Simulation summary

DFT-PBEsol gives intermetallic Au₂Al(010) (Cmc2₁) (8.8-Å-thick slab) a surface energy of 1.26 J m-2.
DFT-PBEsol predicts that the (100) facet of ZrPt₇Ge₂ (zirconium platinum germanide) (I4/mmm) (6.0-Å-thick slab) has a surface energy of 1.98 J m-2.
DFT-r2SCAN predicts that the (11-20) surface of RbNaPb2As2 (P3m1) (6.4 Å film) has a surface energy of 0.37 J m-2.
DFT-HSE06 gives intermetallic FeCo₅Al₆(010) (Cmmm) (12.0-Å-thick slab) (remark: doubtful: it includes the strain energy of another functional's geometry) a surface energy of 2.73 J m-2.
SG4 gives intermetallic Mg₆AgAl(100) (I4/mmm) (8.9-Å-thick slab) (remark: doubtful: it includes the strain energy of another functional's geometry) a surface energy of 0.86 J m-2.
MS-PBEl predicts that intermetallic SrRhSn(100) (P4/nmm) (9.0-Å-thick slab) (remark: doubtful: it includes the strain energy of another functional's geometry) has a surface energy of 0.67 J m-2.
DFT-r2SCAN predicts that half-Heusler GdPdBi(110) (4.7-Å-thick slab) has a surface energy of 1.01 J m-2.
DFT-PBEsol gives the (100) surface of Ta2Ni3 (P4/nmm) (6.3 Å film) a surface energy of 3.19 J m-2.
DFT-HSE06 gives the (010) facet of CaLa₂ZrO₆ (calcium lanthanum zirconium oxide) (P2₁/c) (6.0-Å-thick slab) a surface energy of 1.00 J m-2.
vdW-DF2 predicts that the (10-10) surface of BaO (P63/mmc) (11.7 Å film) (remark: doubtful: it includes the strain energy of another functional's geometry) has a surface energy of 0.50 J m-2.
r²SCAN+D4 predicts that the (100) facet of CdZn₂O₃ (cadmium zinc oxide) (I4̄m2) (8.3-Å-thick slab) has a surface energy of 1.18 J m-2.
DFT-HSE06 predicts that the (110) facet of Pd₈AgTe₂ (palladium silver telluride) (C2/m) (7.8-Å-thick slab) (remark: doubtful: it includes the strain energy of another functional's geometry) has a surface energy of 1.16 J m-2.